compound; symmetry; case; method; result
In3GaAl3P7; R3m; -; SCAN; mean electron mass 0.16 m_e
Ta2Ir; I4/mmm; +2% uniaxial strain along [001]; PET-MAD-S 1.6 (machine-learned potential); volume 17 Å³/atom
Pd2Pt2Cu; Cmcm; -; hybrid DFT (HSE06); calculated band gap 0.0 eV
Li3AuCl4; R3m; -; WC; volume 21 Å³/atom